Simulation summary

InGaZnO4 (P2/m), interstitial F, Ga and Zn ordered in rows, charge 0, spin 1/2, about Cs symmetry | hybrid DFT (HSE06) | spin population summed over all F atoms 0.03 electrons | spin population summed over all Ga atoms -0.02 electrons | spin population summed over all In atoms 0.00 electrons | spin population summed over all O atoms 0.99 electrons | spin population summed over all Zn atoms 0.01 electrons
monoclinic hafnium(IV) oxide (P2<sub>1</sub>/c), (H<sub>i</sub> + F<sub>i</sub>) complex, charge state +1, total spin 1/2, approximate point group C1 | DD-PBE0 on HSE06 geometries | spin population summed over all F atoms 0.08 electrons | spin population summed over all H atoms 0.00 electrons | spin population summed over all Hf atoms -0.02 electrons | spin population summed over all O atoms 0.94 electrons